Computed values

Be3O4Zn (I-42m) | DFT-r2SCAN | rigidity modulus 115 GPa | Young's modulus E 289 GPa
Ga8O19Sr8(11-1) surface (Cm) | DFT-r2SCAN | surface energy σ 1.13 J m-2